Calculated properties

Formula; Symmetry; System; Theory; Remark; Result
CuMg(SeO4)2; P21/c; (001) surface, ending in O over O, Se, O and O, from the bulk band edges; HSE06 hybrid DFT; -; ionization energy 11.23 eV
SiP; R-3m, No. 166; -; r2SCAN+rVV10; -; "area-normalized exfoliation energy 17.7 meV/Å^2; energy cost per atom of exfoliating a layer 48 meV per atom; monolayer ionization energy 6.13 eV; electron affinity E_EA of the free-standing monolayer 4.18 eV"
θ-Al2O3; -; N atom occupying an O lattice site neighboring a N atom occupying an O lattice site (NO–NO); HSE06 hybrid DFT; -; "metastable (2+/1+) defect level above the top of the valence band 2.00 eV; metastable (2+/1+) defect level below the bottom of the conduction band 4.57 eV; metastable (1+/0) defect level above the top of the valence band 1.09 eV; metastable (1+/0) defect level below the bottom of the conduction band 5.48 eV; metastable (0/1-) defect level above the top of the valence band 4.56 eV; metastable (0/1-) defect level below the bottom of the conduction band 2.00 eV"
calcium copper iridium oxide (Ca3CuIrO6); C2/c, No. 15; (010) slab, outermost layer Ca2O2, subsurface Ca; r2SCAN meta-GGA; -; theoretical surface electronic gap 0.32 eV
calcium magnesium telluride (Ca5MgTe6); C2/m, No. 12; Li atom occupying a Mg lattice site (LiMg); DD-RSH-CAM; -; "(0/1-) defect level above the top of the valence band 0.04 eV; (0/1-) defect level below the bottom of the conduction band 2.74 eV"
NaLiCO3; P1; (001) surface, ending in Na over O, from the bulk band edges; HSE06 hybrid DFT; -; EA -0.78 eV
BaMo2O2(P2O7)2; P2_1/c, No. 14; -; r2SCAN+U; -; "hull distance 6 meV per atom; D_calc 3.84 g/cc"
diamond cubic Si; Fd-3m, No. 227; Zn substitutional neighboring the O interstitial (Zn_Si–O_i); HSE06 hybrid DFT; -; "binding energy of the complex (> 0 is attractive) for Fermi energy at the valence band edge 0.84 eV; binding energy of the complex (> 0 is attractive) for Fermi energy at mid-gap 0.58 eV; binding energy of the complex (> 0 is attractive) for Fermi energy at the conduction band edge -0.13 eV; binding energy of the complex (> 0 is attractive) for neutral defects 0.84 eV"
HgCdTeSe; R3m, No. 160; vacant Hg site (VHg), optimal growth conditions for forming the defect; r2SCAN+rVV10 with HSE06 band edges; further charges may be stable; defect formation energy E^f for a mid-gap Fermi level 0.97 eV
GaAl3P4; P-43m; Al and Ga on each other's sites, charge: 0; r2SCAN meta-GGA; -; ΔE for site exchange of a nearby atom pair -0.01 eV
Rb2Cu(H2P2O7)2·2H2O; P-1; (100) surface, ending in H (out of HO) over O (out of HO) and Rb; r2SCAN meta-GGA; -; Cu magnetic moment (topmost sites, within atomic spheres) 0.75 Bohr magnetons
tantalum oxide (Ta2O5); Cm, No. 8; Mo atom occupying a Ta lattice site (MoTa), 2a (0.48, 0, 0.45); r2SCAN with HSE06 band edges; further charges may be stable; emission bandwidth at 300 K for hole capture by a center of charge 0 0.68 eV
Nb0.25Gd0.75B2; P6/mmm; random alloy; r2SCAN meta-GGA; -; "average nearest-neighbor distance d(Nb–B) 2.61 Å; average nearest-neighbor distance d(Gd–B) 2.68 Å"
Ni0.625Mg0.375WO4; P2/c, No. 13; disordered solid solution; r2SCAN+U; -; average magnitude of the local Ni spin moment (atomic spheres) 1.71 Bohr magnetons
Ba3(BO3)As; P6_3/mmc, No. 194; vacant As site (VAs); r2SCAN with HSE06 band edges; further charges may be stable; "N_unpaired (q = +2) 1; N_unpaired (q = +1) 0.00"
BaMnPF; P4/nmm; (102) surface, ending in MnF over Ba; r2SCAN meta-GGA; -; Mn magnetic moment (topmost sites, within atomic spheres) 3.95 Bohr magnetons
Ge2TeSe; R3m, No. 160; N atom occupying a Te lattice site (NTe); HSE06 hybrid DFT; -; "(0/1-) defect level above the top of the valence band 0.01 eV; (0/1-) defect level below the bottom of the conduction band 0.44 eV"
Cu0.5Ag0.5AlSe2; I-42d, No. 122; disordered solid solution; HSE06 hybrid DFT; -; "theoretical band gap including spin-orbit coupling 2.18 eV; theoretical bowing parameter b of the energy gap 0.36 eV"
bismuth tin oxide (Bi12SnO20); I23, No. 197; Mn atom occupying a Sn lattice site (MnSn); r2SCAN with HSE06 band edges; Its formation energy is below zero at every Fermi level, so either the crystal takes up this defect in bulk, or a competing phase that would limit it isn't listed; emission bandwidth at 300 K for hole capture by a center of charge -2 0.64 eV
CeHf3O8; P1; Hf vacancy, site 1a at 0.48 0.51 0.95; r2SCAN with HSE06 band edges; -; "N_unpaired (q = +4) 0.00; N_unpaired (q = +2) 0.00; N_unpaired (q = +1) 1; N_unpaired (q = 0) 0.00; N_unpaired (q = -1) 1; N_unpaired (q = -2) 0.00"
SrCrO4; P21/c; (001) surface, ending in O over 2 O; r2SCAN meta-GGA; -; surface formation energy 0.38 J/m²
strontium cobalt tungsten oxide (Sr2CoWO6); P2_1/c, No. 14; (010) slab, outermost layer O, subsurface O; r2SCAN+U; -; change in distance of the outermost O atoms from the slab midplane on relaxation -0.16 Å
Zn3GaAlSe6; R3; Mg on Ga's site, in the growth that favours it most; r2SCAN with HSE06 band edges; further charges may be stable; defect formation energy E^f for a mid-gap Fermi level 0.02 eV
ZnB9N; R-3m; (0001) surface, ending in Zn over 3 B; r2SCAN meta-GGA; -; mean tensile surface stress (τ_11 + τ_22)/2 0.6 N/m
zinc telluride (ZnTe); P6_422, No. 181; (10-11) slab, outermost layer half a plane of Zn, subsurface Zn and Te; r2SCAN+rVV10; -; "E_SS − E_V (filled surface states) 0.13 eV; mean tensile surface stress (τ_11 + τ_22)/2 0.1 N/m"
Ti4GeSi7; P-1, No. 2; (010) slab, outermost layer GeSi3, subsurface 4 Ti; r2SCAN meta-GGA; -; "change in distance of the outermost Si atoms from the slab midplane on relaxation -0.17 Å; change in distance of the outermost Ge atoms from the slab midplane on relaxation 0.03 Å"
gallium aluminum nitride (GaAl3N4); Cm, No. 8; antisite N on the Al sublattice (NAl), 2a (0.5, 0, 0.5); r2SCAN with HSE06 band edges; further charges may be stable; emission FWHM at 300 K for electron capture in charge state +1 0.59 eV
hafnium oxide (HfO2); Pca2_1, No. 29; Mn interstitial (Mn_i); r2SCAN with HSE06 band edges; further charges may be stable; "(1+/0) defect level above the top of the valence band 4.28 eV; (1+/0) defect level below the bottom of the conduction band 1.80 eV; (0/1-) defect level above the top of the valence band 4.42 eV; (0/1-) defect level below the bottom of the conduction band 1.67 eV; (1-/2-) defect level above the top of the valence band 5.31 eV; (1-/2-) defect level below the bottom of the conduction band 0.77 eV"
Cs2Al2O(PO4)2; P-1, No. 2; (1-11) slab, outermost layer O, subsurface O and AlO, from the bulk band edges; HSE06 hybrid DFT; -; ionization energy 8.43 eV
intermetallic LaAgIn5; P4/mmm, No. 123; (112) slab, outermost layer 2 In, subsurface LaAgIn; r2SCAN meta-GGA; -; surface formation energy 0.62 J/m²
intermetallic ZrMnIr; Imma, No. 74; (101) slab, outermost layer half a plane of Mn, subsurface Zr; r2SCAN meta-GGA; -; surface formation energy 2.36 J/m²
cubic Ho2O3; -; (110) slab, outermost layer Ho, subsurface Ho3O6, from the bulk band edges; r2SCAN meta-GGA; 4f levels left out; EA 0.65 eV